* bare (100) face of TiN, bis(ethylcyclopentadienyl)ruthenium adsorbed on a full inhibitor layer of butylsilane (bound by SiH3(nBu) → SiC4H11* + ½ H2; 5.6 per nm²), supercell area 1.78 nm², p_gas = 10 Pa: transition-state theory on rev-vdW-DF2//r2SCAN+rVV10 (remark: not checked against measurements; with estimated vibrations) log10 θeq of the intact molecule at 250 °C, neglecting reactions -11.1
* pristine Ru(0001), HfCl4 adsorbed on a full inhibitor layer of 1-hexene (bound by BuCHCH2 → C6H11* + ½ H2; 4.4 per nm²), supercell area 1.57 nm², p_gas = 10 Pa: transition-state theory on rev-vdW-DF2//r2SCAN+rVV10 (remark: not checked against measurements; with estimated vibrations) log10 θeq of the intact molecule at 250 °C, neglecting reactions -9.4
* pristine W(110), tris(tert-butoxy)(hydroxy)silane adsorbed on a full inhibitor layer of (dimethylamino)trimethylsilane (bound by SiMe3(NMe2) → SiC5H14N* + ½ H2; 2.0 per nm²), less one molecule per cell,, supercell area 1.48 nm², p_gas = 10 Pa: transition-state theory on rev-vdW-DF2//r2SCAN+rVV10 (remark: not checked against measurements; with estimated vibrations) log10 θeq of the intact molecule at 250 °C, neglecting reactions -4.5
* OH-terminated amorphous Ta2O5 (4.7 OH nm⁻²), MoCl5 adsorbed on a full inhibitor layer of trimethoxy(propyl)silane (bound by Si(nPr)(OMe)3 + H* → SiC5H13O2* + CH4O; 1.6 per nm²), less one molecule per cell,, supercell area 1.27 nm², p_gas = 10 Pa: transition-state theory on rev-vdW-DF2//r2SCAN+rVV10 (remark: not checked against measurements; one patch of a glass that a learned potential made; the slab has a lower form; with estimated vibrations) log10 θeq of the intact molecule at 400 °C, neglecting reactions -4.5
* methylated amorphous SiO2 with 2.8 Si-CH3/nm² and 1.4 OH/nm² (model of SiOCH), Si(NCO)4 adsorbed, supercell area 1.45 nm², p_gas = 10 Pa: transition-state theory on HSE06-D3(BJ)//r2SCAN+rVV10 (remark: not checked against measurements; one patch of a glass that a learned potential made; the slab may have a lower form) log10 θeq of the intact molecule at 250 °C, neglecting reactions -7.2
* pristine Mo(110), MoF6 adsorbed on a full inhibitor layer of acetic acid (bound by AcOH → C2H3O* + O* + ½ H2; 3.9 per nm²), supercell area 1.54 nm², p_gas = 10 Pa: transition-state theory on r2SCAN+rVV10 (remark: not checked against measurements; the adsorbed precursor is ionized, so this holds only at about one per cell; with estimated vibrations) log10 θeq of the intact molecule at 400 °C, neglecting reactions -2.7
* amorphous HfO2 with 6.7 OH per nm², tetrakis(dimethylamido)hafnium adsorbed on a full inhibitor layer of FC6H4NH2 (bound by FC6H4NH2 + OH* → C6H5NF* + H2O; 3.3 per nm²), 1.19 nm² cell, gas at 10 Pa: transition-state theory on ωB97M-V//r2SCAN+rVV10 (remark: not checked against measurements; one patch of a glass that a learned potential made; with estimated vibrations) log10 θeq of the intact molecule at 250 °C, neglecting reactions -7.0
* Cu2O(100) with 5.6 bridging OH per nm² (a model of copper's native oxide), carrying the product of Mo(C6H6)2 → C12H11Mo* + H* (by C-H scission), H2 adsorbed, supercell area 1.43 nm², p_gas = 10 Pa: transition-state theory on rev-vdW-DF2//r2SCAN+rVV10 (remark: not checked against measurements; the precursor's own reaction is doubtful) log10 θeq of the intact molecule at 250 °C, neglecting reactions -7.9
* amorphous Si3N4 with 4.3 NH2 and 4.3 NH per nm², bis(ethylcyclopentadienyl)ruthenium adsorbed on a full inhibitor layer of (3-aminopropyl)triethoxysilane (bound by APTES → SiC9H22NO3* + H*; 1.7 per nm²), 1.16 nm² cell, gas at 10 Pa: transition-state theory on ωB97M-V//r2SCAN+rVV10 (remark: not checked against measurements; one patch of a glass that a learned potential made; the reference layer relaxed to a lower form; the slab has a lower form; with estimated vibrations) log10 θeq of the intact molecule at 250 °C, neglecting reactions -4.6
* amorphous WO3 with 4.1 OH per nm² (a model of tungsten's native oxide), carrying the product of O-H* + RuCp2 → O-Ru(C5H5)* + CpH, H2 adsorbed, supercell area 1.46 nm², p_gas = 10 Pa: transition-state theory on r2SCAN+rVV10 (remark: not checked against measurements; one patch of a glass that a learned potential made; the precursor's own reaction is doubtful) log10 θeq of the intact molecule at 250 °C, neglecting reactions -7.0
* NH2/H-terminated Si(100)-(2×1) (one of each per dimer, all NH2 on the same side of the dimer row), tricarbonyl(trimethylenemethane)ruthenium adsorbed, supercell area 1.18 nm², p_gas = 10 Pa: transition-state theory on rev-vdW-DF2//r2SCAN+rVV10 (remark: not checked against measurements) log10 θeq of the intact molecule at 250 °C, neglecting reactions -9.4
* pristine Cu(111), tricarbonyl(1,3-cyclohexadiene)ruthenium adsorbed on a full inhibitor layer of acetic acid (bound by AcOH → C2H3O2* + ½ H2; 6.7 per nm²), less one molecule per cell,, supercell area 1.48 nm², p_gas = 10 Pa: transition-state theory on r2SCAN+rVV10 (remark: not checked against measurements; with estimated vibrations) log10 θeq of the intact molecule at 250 °C, neglecting reactions -8.4